Simulation summary

[r2SCAN] Zr3AlC2 MAX phase (space group P63/mmc), Ge substituting for C, 25% Ge: lattice constant a = 3.319 Å, lattice constant c = 21.49 Å, mean distance from the doped site to its 6 nearest neighbours = 2.899 Å, change in volume per atom = 6.746 %